Calculated properties

crystal	space group	system	functional	ΔHf [eV/atom]
RbF·H2O	C2/m	-	r2SCAN meta-GGA	-1.79
rhombohedral Al₃O₆V	R3̄, rhombohedral	-	r²SCAN+U	-3.16
monoclinic Cu₄NiZn	C2, monoclinic	-	r2SCAN meta-GGA	-0.06
tetragonal Na₂PtSi	I4/mmm, tetragonal	-	r²SCAN+rVV10	0.05
triclinic Hf₂Li₂Mg₂₇O₄₀Zn₈	P1, triclinic	-	r2SCAN meta-GGA	-2.64
orthorhombic BiTe₃	Cmcm, orthorhombic	-	r²SCAN+D4	-0.03
tetragonal Al₅BeGe₂Ir₈K₂	I4/mmm, tetragonal	-	r²SCAN+rVV10	-0.69
orthorhombic Ge₁₁Ir₅O₃₂	Pmm2, orthorhombic	-	r2SCAN meta-GGA	-1.50
Hf3ZrSi2	Cmmm	-	r2SCAN meta-GGA	-0.80
rhombohedral F₂₇H₂₄Mg₇N₆Rb₃Ru₂	R3̄, rhombohedral	-	HSE06 hybrid DFT	-1.98
Zr11N12	R-3m	-	r2SCAN meta-GGA	-1.81
KTa8C4Se8	P-3m1	-	r2SCAN meta-GGA	-0.96
hexagonal BaCuFeGe₂Ni	P6̄m2, hexagonal	-	r2SCAN meta-GGA	-0.30
MnNb35N18	P1	-	r2SCAN meta-GGA	-1.02
GeC11F24	P1	no spin	rev-vdW-DF2	-1.22
triclinic B₁₆BeCu₁₅PSe₃₁	P1, triclinic	-	r²SCANh	-0.24